{"formula": "germanium (110) surface, fully hydrogen-terminated with one H per top Ge atom, after adsorbing 4.4 HCl per nm²", "case": "reaction HCl(g) → HCl(surface, split or whole), 1.36 nm^2 surface supercell", "xc": "RPBE//r2SCAN+rVV10", "remark": "r2SCAN+rVV10 missed its lab check on metals; a rebuilt layer, which a real surface needn't reach", "mean differential reaction energy over the range from zero to this coverage [eV]": 0.09, "average reaction energy from 2.9 per nm² to this coverage [eV]": 0.04}